{"compound": "ordered In0.75Ga0.25SeI", "space_group": "P1, #1", "method": "r2SCAN+D3(BJ)-ATM+SOC", "remark": "doubtful: it includes the strain energy of another functional's geometry", "enthalpy of mixing ΔH_mix from the C2/m end members GaSeI and InSeI [meV atom⁻¹]": 2.854}